First-principles data

Ca4MgTe2S3 (space group Imm2, #44) was studied in r2SCAN (remark: doubtful: the cell and its end members may not have kept one structure), where its alloy formation enthalpy from the Immm parent compounds Ca4MgS5 and Ca4MgTe5 equals 79.35 meV atom⁻¹.